According to PBEsol, a cluster of 4 Nb atoms on adsorbate-free Ge(100) in the p(2×2) buckled-dimer reconstruction (lowest-energy structure found, unreacted with the surface) (remark: the same calculation in r2SCAN+rVV10 missed its lab check; an atom lies within the surface; rests on an intact structure that is metastable against reacting with the surface; the flat form isn't level) has an energy required to break up into separate 2- and 2-atom clusters on the surface of 2.18 eV. According to HSE06+D3(BJ)//r²SCAN+rVV10, a 1T-HfS2-monolayer-supported Pd4 cluster (lowest-energy structure found, unreacted with the surface) (remark: the same calculation in r2SCAN+rVV10 missed its lab check; rests on an intact structure that is metastable against reacting with the surface) has an energy required to break up into separate 2- and 2-atom clusters on the surface of 0.05 eV.